First-principles data

The (116) surface of D023 zirconium trialuminide in #139 was studied in r2SCAN, where its E_surf equals 1.66 J/m2.
The (102) surface of In2SnTe in #122 was studied in r2SCAN+rVV10, where its E_surf equals 0.52 J/m2.
Within r2SCAN, the (01-1) surface of Lu17Al6MoO36 in #1 (remark: may be polar) is found to have an E_surf of 1.73 J/m2.
Within r2SCAN+rVV10, the (31-1) surface of Sc5S7 in #12 is found to have an E_surf of 0.80 J/m2.